With r2SCAN+rVV10, we obtain for rhombohedral GeSb2Te4 in R3m (+2.4% axial strain in the [11-20] direction) a volume of 32 Å³/atom.
With r2SCAN meta-GGA, we obtain for hexagonal ZrRhAl in P-62m a density of states within about 0.2 eV of the Fermi level of 0.569 states/eV per atom.
Calculations on hexagonal IrGa in P63/mmc with DFT (PBEsol) (remark: doubtful: the cell is unstable against strain in DFT) yield an elastic constant C11 of 135.1 GPa, an elastic constant C12 of 218.2 GPa, an elastic constant C13 of 186.8 GPa, an elastic constant C33 of 329.3 GPa and an elastic constant C44 of 145.6 GPa.
Calculations on triclinic HfZr2CrC4 in P1 (chemically ordered, P1) with HSE06 hybrid DFT yield a density of states within about 0.4 eV of the Fermi level of 0.187 states/eV per atom, a spin polarisation near the Fermi level of 46.57 % and a largest spin moment on one atom of 2.520 μB.
Calculations on monoclinic GeIn2S4 in C2/m with r2SCAN meta-GGA yield an electron effective mass of 0.25 m_e.
Calculations on HfWS2Se2 in P-3m1 with rVV10 yield an elastic constant C33 of 51.74 GPa, an elastic constant C44 of 15.47 GPa and a Poisson's ratio (Hill average) of 0.217.
Calculations on trigonal Pt3SSe2Te3 in P3m1 with PET-MAD-S 1.6 (machine-learned potential) (remark: doubtful: it includes the strain energy of another functional's geometry) yield a formation energy of -0.4 eV/atom.
Calculations on C6H4N2O in P21/c (at 0.5 GPa) with HSE06+D3 yield a longest distance from O to its first shell of neighbours of 1.284 Å and a change in volume of -3.404 %.